First-principles data

Q: What does transition-state theory on rev-vdW-DF2//r2SCAN+rVV10 give for the reaction O-H* + SiH2I2 → O-SiH2I* + HI at a full inhibitor layer of (dimethylamino)trimethylsilane (bound by SiMe3(NMe2) + H* → SiC3H9* + C2H7N; 2.8 per nm²), less one molecule per cell, on amorphous SiO2 with 4.1 OH per nm² (1.45 nm² cell, gas at 10 Pa) (remark: not checked against measurements; from a constrained structure, not a true saddle; one patch of a glass that a learned potential made; the slab has a lower form; with estimated vibrations)?
A: The log10(r_net / s⁻¹) per site at 250 °C, competing reactions neglected is -6.3, the log10(r_net / s⁻¹) per site at 400 °C, competing reactions neglected is -5.1 and the log10(r_net / s⁻¹) per site at 550 °C, competing reactions neglected is -4.3.

Q: What does transition-state theory on optB88-vdW//r2SCAN+rVV10 give for the reaction HfCp(NMe2)3 → C11H22HfN3* + H* (by C-H scission; HfCp(NMe2)3 = (cyclopentadienyl)tris(dimethylamido)hafnium) at a full inhibitor layer of butyltrihydroxysilane (bound by Si(nBu)(OH)3 → SiC4H11O3* + ½ H2; 5.4 per nm²), less one molecule per cell, on clean Cu(111) surface (lateral cell area 1.48 nm², under 10 Pa of gas) (remark: not checked against measurements; a surface atom is drawn up, over an unknown barrier; from a constrained structure, not a true saddle; the final products' energy is unknown; the inhibitors move aside, over an unknown barrier; the reference layer relaxed to a lower form; with estimated vibrations)?
A: The log10(r_net / s⁻¹) per site at 150 °C, competing reactions neglected is -32.7, the log10(r_net / s⁻¹) per site at 250 °C, competing reactions neglected is -27.0 and the log10(r_net / s⁻¹) per site at 350 °C, competing reactions neglected is -23.0.

Task: estimate the transition-state theory on ωB97M-V//r2SCAN+rVV10 result for the reaction [C6H6N]* + HfCp(OMe)3 → OMe* + [C6H6N]Hf(C5H5)(OMe)2 (HfCp(OMe)3 = (cyclopentadienyl)trimethoxohafnium) at a full inhibitor layer of aniline (bound by aniline + OH* → C6H6N* + H2O; 4.2 per nm²), less one molecule per cell, on amorphous HfO2 surface with an OH density of 6.7 nm⁻² (lateral cell area 1.19 nm², under 10 Pa of gas) (remark: not checked against measurements; from a constrained structure, not a true saddle; in the adsorbed product the ligand only bridges to the surface; one patch of a glass that a learned potential made; the products lie above the transition state; with estimated vibrations).
Answer: log10(r_net / s⁻¹) per site at 150 °C, competing reactions neglected -6.5, log10(r_net / s⁻¹) per site at 250 °C, competing reactions neglected -7.1 and log10(r_net / s⁻¹) per site at 350 °C, competing reactions neglected -7.5

Q: What does transition-state theory on rev-vdW-DF2//r2SCAN+rVV10 give for the reaction Ru(acac)3 → C15H20O6Ru* + H* (by C-H scission; Ru(acac)3 = tris(acetylacetonato)ruthenium) at a full inhibitor layer of butanethiol (bound by BuSH → C4H9S* + ½ H2; 5.7 per nm²), less one molecule per cell, on clean Ru(0001) surface (lateral cell area 1.57 nm², under 10 Pa of gas) (remark: not checked against measurements; a product has no bond to the surface, and might desorb; assumes that the H is carried off; with estimated vibrations)?
A: The log10(r_net / s⁻¹) per site at 150 °C, competing reactions neglected is -16.9, the log10(r_net / s⁻¹) per site at 250 °C, competing reactions neglected is -15.0 and the log10(r_net / s⁻¹) per site at 350 °C, competing reactions neglected is -13.6.

Task: estimate the transition-state theory on rev-vdW-DF2//r2SCAN+rVV10 result for the reaction [C4H9S]* + Ru(EtCp)2 → EtCp* + [C4H9S]Ru(EtCp) (Ru(EtCp)2 = bis(ethylcyclopentadienyl)ruthenium) at a full inhibitor layer of butanethiol (bound by BuSH → C4H9S* + ½ H2; 6.1 per nm²), less one molecule per cell, on clean W(110) surface (lateral cell area 1.48 nm², under 10 Pa of gas) (remark: not checked against measurements; from a constrained structure, not a true saddle; the final products' energy is unknown; the reference layer relaxed to a lower form; with estimated vibrations).
Answer: log10(r_net / s⁻¹) per site at 150 °C, competing reactions neglected -66.0, log10(r_net / s⁻¹) per site at 250 °C, competing reactions neglected -53.7 and log10(r_net / s⁻¹) per site at 350 °C, competing reactions neglected -45.4

Task: estimate the transition-state theory on rev-vdW-DF2//r2SCAN+rVV10 result for the reaction [C4H7O2]* + Mo(CO)6 → [C4H7O2]Mo(CO)5* + CO at a full inhibitor layer of butanoic acid (bound by nPrCOOH → C4H7O2* + ½ H2; 5.6 per nm²) on bare (100) face of TiN (lateral cell area 1.78 nm², under 10 Pa of gas) (remark: not checked against measurements; from a constrained structure, not a true saddle; the final products' energy is unknown; with estimated vibrations).
Answer: log10(r_net / s⁻¹) per site at 150 °C, competing reactions neglected -74.1, log10(r_net / s⁻¹) per site at 250 °C, competing reactions neglected -60.3 and log10(r_net / s⁻¹) per site at 350 °C, competing reactions neglected -50.9